Ba2HgCu [R3m] was studied in AM05, where its near-Fermi-level density of states (DOS, window half-width ≈ 0.2 eV) equals 0.742 states/eV per atom, its Fermi velocity averaged over the Fermi surface equals 4.323 10⁵ m/s and its c44 equals 1.49 GPa. 3R-copper aluminum dioxide ((10-10) in-plane biaxial strain of +1.5%, no out-of-plane cell relaxation) was studied in PET-OMat-S (machine-learned potential), where its lowest optical-branch frequency at the BZ center (negative for an imaginary mode) equals 152.3 cm⁻¹.